hexagonal La2O3 (space group P-3m1), Er on La's site by DD-RSH-CAM (remark: r2SCAN misplaces the host's 4f levels; the carriers may be the host's own; a charge may not be stable; the host's gap may be too wide) -> (0/+2) level relative to the valence band maximum 1.76 eV, (0/+2) level's depth below the conduction band minimum 4.52 eV
loss of O⁻ from TeO$_2$Br$_2$ on gas-phase electron attachment to leave neutral TeOBr$_2$ by B2GP-PLYP-D3(BJ)//ωB97X-D3(BJ) (remark: not checked against measurements) -> thermochemical threshold E$_{th}$(0 K) 0.61 eV